Q: What does r2SCAN+rVV10 give for the band of the O-H stretch of weakly hydrogen-bonded OH bonded to Al and Si (one mode per cell) at the reacting site after the step O-SiMe3* + AlMe2(OiPr) → O-AlMe(OiPr)* + SiMe4 (earlier: SiMe3(NMe2) binds at O-H and loses NMe2 as HNMe2) on α-cristobalite SiO$_2$(101) with a single-silanol density of 4.9 nm⁻² (cell area 1.6 nm²) (remark: such values missed their lab check in r2SCAN+rVV10; the product may have lower forms; rough for a hydrogen-bonded group)?
A: The anharmonic wavenumber estimated from a Morse potential is 3415 cm⁻¹.